Calculated properties

crystal  system  theory  magnetic moment within the Si(OH)'s atomic spheres (at 10.3 fs) [μB]  magnetic moment within the Si(OH)'s atomic spheres (at 19.3 fs) [μB]  magnetic moment within the Si(OH)'s atomic spheres (at 32.8 fs) [μB]  magnetic moment within the Si(OH)'s atomic spheres (at 47.8 fs) [μB]  magnetic moment within the Si(OH)'s atomic spheres (at 64.3 fs) [μB]  magnetic moment within the Si(OH)'s atomic spheres (at 83.8 fs) [μB]
Si0.5Ge0.5(100) with Si-bonded OH and Ge-bonded H on each dimer, placed on alternate sides of the row  recoil ejection of Si(OH) from the surface, kick along the outward normal to the group Si(OH) as a whole, which has 3 Si-Ge bonds to the surface and whose Si lies 2.10 Å below the highest atom, 1.22 nm² cell at 0 K, one trajectory after a recoil of 7.605 eV  r2SCAN molecular dynamics  0.00  0.00  0.00  0.00  0.00  0.13